First-principles data

When TiTeSe (P3m1) is calculated with r²SCAN+D4, the formation energy per atom is -1.08 eV atom⁻¹.

We ran DFT (r2SCAN) on VNiPd6 (#6) and found that its formation energy per atom is -0.12 eV atom⁻¹.

When Ba3Cu2As2F2 (#166) is calculated with DFT (r2SCAN), the formation energy per atom is -1.98 eV atom⁻¹.

When IrIn2 (Fddd) is calculated with DFT (r2SCAN), the formation energy per atom is -0.25 eV atom⁻¹.